We ran r²SCAN on NiLa5Ge3 [P63/mcm] and found that its interband ε2 (3 eV) is 13 and its interband ε2 (5 eV) is 10.